Simulation summary

## copper, (0001)-oriented slab, about 14 Å thick, with Ag for the outermost Cu
DFT (PBEsol) results
calculated VBM–CBM gap: 0.0 eV

## orthorhombic Si₄TaTi₃ (Pmmm, #47), neutral point defect Ti_Ta, 32-atom cell
DFT (PBEsol) results
N(E) within ~0.4 eV of E_F: 0.600 states/eV per atom

## trigonal HfSeTe (P3m1, #156), free-standing 2D crystal, 3 layers
DFT-LDA results
N(E) within ~0.2 eV of E_F: 0.230 states/eV per atom

## rhombohedral CoOPtSe(112̄0) surface (R3m, #160), 4.7 Å film
DFT (PBE) results
avg. NN distance r_NN: 2.020 Å
film thickness measured between the outermost atomic centers: 3.697 Å
shortest nearest-neighbor distance: 1.860 Å

## GaSc3O6 (R-3), neutral Sc vacancy (site 2 of 2), 40-atom cell
DFT (PBE) results
net magnetic moment of the simulation cell (spin only): 3 μB
largest on-site spin moment: 0.519 μB

## ZrPtGe (F-43m), (110) surface, 8.7 Å film
DFT (PBEsol) results
surface formation energy: 2.1 J/m2

## trigonal Pb₃S₂Se (P3̄m1, #164)
DFT (PBEsol) results
formation energy per atom: -0.5 eV/atom

## orthorhombic GeNiPtSi (Pmc2₁, #26)
DFT (PBEsol) results
remark: doubtful: it includes the strain energy of another functional's geometry
formation energy per atom: -0.5 eV/atom

## monoclinic PtS₂Se₄Sn₂ (Cm, #8), point defect Cl_S (next to 2 Pt and 1 Sn), 1 in 6
DFT-LDA results
calculated energy gap between occupied and unoccupied states: 0.000 eV

## zirconia, (001)-oriented slab, about 8 Å thick, with Hf for the outermost Zr
HSE06@PBE results
E_vac − E_VBM: 6.6 eV

## tetragonal K₂NbO₆Ta (P4/mmm, #123), point defect Zr_Ta, 1 in 4
DFT-LDA results
lattice parameter a: 3.982 Å
cell parameter along the c axis: 7.965 Å
⟨d_NN⟩ (dopant site, 6-fold coordination): 2.060 Å
ΔV_atom/V_atom: 1.718 %

## HfZrSe2Te2 (P2/m)
r2SCAN meta-GGA results
N(E) within ~0.2 eV of E_F: 0.080 states/eV per atom

## O3-sodium cobalt oxide, neutral point defect V_Co, 28-atom cell
DFT (PBEsol) results
mean outward relaxation of the nearest neighbours around the defect: 0.213 Å
displacement d_max of the most displaced host atom: 0.228 Å

## monoclinic Ge₄Si(100) surface (C2/m, #12), 11.4 Å film, hydrogen-capped
DFT (PBE) results
remark: doubtful: the cell's symmetry or starting geometry may have kept it from a lower structure
electron affinity χ: 3.5 eV

## Si7C (P-4m2)
DFT (PBE) results
N(E) within ~0.4 eV of E_F: 0.075 states/eV per atom

## rhombohedral Mo₂OP₂(0001) surface (R3̄m, #166), 18.6 Å film
DFT-LDA results
surface formation energy: 1.1 J/m2

## rhombohedral AgAuI₂(112̄0) surface (R3m, #160), 9.1 Å film
revPBE results
remark: doubtful: it includes the strain energy of another functional's geometry
surface formation energy: -0.1 J/m2

## monoclinic yttrium niobate (P2/c, #13)
DFT (PBEsol) results
electron effective mass: 1.80 mₑ

## monoclinic Ge₄SSeTe₂(010) surface (Cm, #8), 4.0 Å film
HSE06@PBE results
E_vac − E_VBM: 4.8 eV

## rhombohedral CaCdF₄ (R3̄m, #166), neutral point defect Cdᵢ, 24-atom cell
DFT (PBEsol) results
displacement d_max of the most displaced host atom: 2.256 Å

## Zn4S3Se (P3m1), (11-20) surface, 9.5 Å film
PBE+D3 results
E_vac − E_VBM: 5.9 eV

## NbO (Pm-3m), (110) surface, 7.9 Å film
SevenNet-0 (machine-learned potential) results
surface formation energy: 1.6 J/m2

## orthorhombic NbSi₂Ti (Immm, #71), under +0.5% of biaxial strain in the (001) plane (on the ordered crystal's own axes)
rSCAN results
N(E) within ~0.4 eV of E_F: 0.466 states/eV per atom

## γ-aluminum hydride, neutral point defect Cuᵢ, 48-atom cell, H-rich
DFT (PBE) results
formation energy E_f: 2.5 eV

## cubic calcium hexaboride (Pm3̄m, #221)
DFT (PBEsol) results
calculated energy gap between occupied and unoccupied states: 0.000 eV

## orthorhombic MoSe₄W (Pmmn, #59), free-standing 2D crystal, 1 layer
revPBE results
remark: doubtful: it includes the strain energy of another functional's geometry
formation energy per atom: -0.6 eV/atom

## monoclinic Ge₃Pt₈Si₅ (Pm, #6), point defect Bi_Ge (next to 2 Ge and 6 Pt), 1 in 6
DFT (PBEsol) results
N(E) within ~0.4 eV of E_F: 0.304 states/eV per atom

## chalcopyrite silver indium selenide(110) surface (I4̄2d, #122), 4.4 Å film
PBEsol+D3(BJ) results
calculated VBM–CBM gap: 1.7 eV
expt.: bulk AgInSe2 (chalcopyrite, I-42d): band gap = 1.24 eV (direct)

## antifluorite sodium selenide
r2SCAN meta-GGA results
lattice parameter a: 6.762 Å
ρ_calc: 2.684 g/cm³
avg. NN distance r_NN: 2.928 Å
average distance from Na to its 4 nearest neighbors: 2.928 Å
expt.: a = 6.81 Å (fluorite, X-ray diffraction), density = 2.625 g/cm³ (283 K)

## FeNbO4 (F222)
DFT (PBE) results
calculated maximum gap around the Fermi energy: 0.807 eV
calculated energy gap between occupied and unoccupied states: 0.807 eV
expt.: FeNbO4 (phase not stated): optical gap = 2.05 eV (indirect, photoelectrolysis quantum efficiency)

## trigonal AlCu₂InO₄ (P3̄m1, #164)
DFT (PBEsol) results
mean atomic volume: 12 Å³ per atom

## SrZn2Sb2 (P-3m1), neutral Sb vacancy, 30-atom cell, from the pure elements
DFT (PBEsol) results
formation energy E_f: 2.2 eV